Calculated properties

formula	symmetry	case	functional	remark	result
MnNiSe2O8	#164	neutral Se vacancy (VSe), calculated in a cell of 36 atoms	DFT-PBEsol	not the ground state; doubtful	calculated widest gap near the Fermi level 0.388 eV; calculated gap between filled and empty levels 0.388 eV
YSc2ZrSb2	#107	neutral Zr vacancy (VZr), calculated in a cell of 30 atoms	DFT-r2SCAN	-	mean outward shift of the defect site's first shell of neighbours 0.031 Å; largest shift of a host atom 0.067 Å
copper aluminate	#227	Bi incorporated on the Cu sublattice (BiCu), 1 in every 4 substituted	DFT-HSE06	-	net spin moment of the cell 2 μB; largest spin moment on one atom 0.791 μB
SrAg2Al2 (1 0 0)	#139	6.5 Å thick film	HISS	-	work function 3.32 eV